amorphous SiO2 with 4.1 OH/nm², tetrakis(dimethylamido)hafnium adsorbed on a full inhibitor layer of pivalic acid (bound by tBuCOOH + OH* → C5H9O2* + H2O; 2.8 per nm²), less one molecule per cell,, 1.45 nm² cell, gas at 10 Pa / transition-state theory on rev-vdW-DF2//r²SCAN+rVV10 (remark: not checked against measurements; one patch of a glass that a learned potential made; the slab has a lower form; with estimated vibrations) / log10 of the equilibrium fractional coverage by the intact molecule, ignoring reactions (250 °C): -7.9
clean W(110) surface, HfCl4 adsorbed on a full inhibitor layer of butanethiol (bound by BuSH → C4H9* + S* + ½ H2; 2.7 per nm²), 1.48 nm² cell, gas at 10 Pa / transition-state theory on optB88-vdW//r²SCAN+rVV10 (remark: not checked against measurements; with estimated vibrations) / log10 of the equilibrium fractional coverage by the intact molecule, ignoring reactions (250 °C): -6.5
amorphous Al2O3 with 7.2 OH/nm², WCl5 adsorbed, 1.11 nm² cell, gas at 10 Pa / transition-state theory on optB88-vdW//r²SCAN+rVV10 (remark: not checked against measurements; includes a surface proton's move; one patch of a glass that a learned potential made; the adsorbed molecule has a nearly broken bond; the slab has a lower form) / log10 of the equilibrium fractional coverage by the intact molecule, ignoring reactions (250 °C): 0.0
bare Ru(0001), trichloro(cyclopentadienyl)hafnium adsorbed on a full inhibitor layer of acetic acid (bound by AcOH → C2H3O2* + ½ H2; 7.6 per nm²), 1.57 nm² cell, gas at 10 Pa / transition-state theory on r²SCAN+rVV10 (remark: not checked against measurements; with estimated vibrations) / log10 of the equilibrium fractional coverage by the intact molecule, ignoring reactions (250 °C): -10.4
bare TiN(100), bis(ethylcyclopentadienyl)ruthenium adsorbed on a full inhibitor layer of trimethoxy(phenyl)silane (bound by SiPh(OMe)3 → SiC8H11O2* + CH3O*; 1.1 per nm²), less one molecule per cell,, 1.78 nm² cell, gas at 10 Pa / transition-state theory on r²SCAN+rVV10 (remark: not checked against measurements; with estimated vibrations) / log10 of the equilibrium fractional coverage by the intact molecule, ignoring reactions (250 °C): -3.0
clean Mo(110) surface, MoO2Cl2 adsorbed on a full inhibitor layer of N,N-dimethylaniline (bound by PhNMe2 → C8H10N* + ½ H2; 2.0 per nm²), 1.54 nm² cell, gas at 10 Pa / transition-state theory on r²SCAN+rVV10 (remark: not checked against measurements; with estimated vibrations) / log10 of the equilibrium fractional coverage by the intact molecule, ignoring reactions (400 °C): 0.0
amorphous Si3N4 with 4.3 NH2 and 4.3 NH per nm², (benzene)(1,3-cyclohexadiene)ruthenium adsorbed on a full inhibitor layer of acetic acid (bound by AcOH + NH2* → C2H3O2* + NH3; 4.3 per nm²), less one molecule per cell,, 1.16 nm² cell, gas at 10 Pa / transition-state theory on r²SCAN+rVV10 (remark: not checked against measurements; one patch of a glass that a learned potential made; the slab has a lower form; with estimated vibrations) / log10 of the equilibrium fractional coverage by the intact molecule, ignoring reactions (250 °C): -6.5